DFT results

1. MoReS2Te2 in Imm2, (110) surface, 10.2 Å film: r2SCAN meta-GGA IP 4.71 eV
2. Cu2O3Sr in Pmmn, Y replacing Sr, 1 in 8: r2SCAN meta-GGA DOS within ~0.4 eV of EF 0.308 states/eV per atom
3. SiSn in Pmma: DFT (PBE) volume 27.5 Å³ per atom
4. TiSi (titanium monosilicide), thin (100)-oriented layer, about 7 Å thick, with Zr for the outermost Ti: DFT (PBEsol) average nearest-neighbour interatomic distance 2.659 Å, out-of-plane distance between the outermost atoms 5.786 Å, substituent–host nearest-neighbor distance in the film 2.725 Å
5. InGaAlN3 in P21, (100) surface, 9.8 Å film: DFT-LDA surface energy per unit area 2.10 J/m2
6. Ni2PtSi6(11-20) slab in P-3m1, 7.9 Å film: DFT (PBEsol) vacuum work function 4.67 eV
7. Al2Ga3InN6 in Pm, neutral missing N atom (site 4 of 6), 24-atom cell: AM05 (remark: doubtful) total magnetization of the cell 0.000 Bohr magnetons, largest on-site spin moment 0.000 Bohr magnetons
8. OPt3S5Zn in Amm2: WC (remark: doubtful: it includes the strain energy of another functional's geometry) ΔHf -0.49 eV per atom